Computed values

According to vdW-DF3-opt2, tetragonal CuGeP2 (space group I-42d) has a ΔH_f of -0.05 eV atom⁻¹. According to r2SCAN, monoclinic Al2TeS2 (space group Cc) has a ΔH_f of -0.97 eV atom⁻¹. At the PBEsol level, tetragonal La2CuGaSb (space group P4/mmm) shows a ΔH_f of -0.45 eV atom⁻¹. At the BLYP+SOC level, rhombohedral LaPt2Si (space group R-3m) (remark: doubtful: it includes the strain energy of another functional's geometry) shows a ΔH_f of -0.94 eV atom⁻¹.